Computed values

Formula, Symmetry, Case, Theory, Result
Ti3RhC2, P63/mmc, -, r2SCAN, reflectivity at 450 nm 49 %; reflectivity at 550 nm 52 %; reflectivity at 633 nm 58 %; reflectivity at 650 nm 59 %
Ti4SiC2Sb, P-6m2, 121Sb Mössbauer spectrum, r2SCAN, Sb isomer shift relative to InSb -0.04 mm/s; signed quadrupole coupling constant (QCC) of Sb 11.60 mm/s; principal EFG component Vzz at the Sb site -26.5 ×10²¹ V/m²; (Vxx − Vyy)/Vzz at the Sb site 0.00